Simulation summary

Q: What does PET-MAD-S 1.6 (machine-learned potential) give for PbHg4Te3Se2 (space group C2/m)?
A: The volume is 27.8 Å³/atom.

Q: What does EAM (force field) give for NiFe3 (space group Pmmm, #47) (remark: doubtful: it relaxed to a cell whose proportions differ from the given one's by over 8%)?
A: The volume is 11.5 Å³/atom.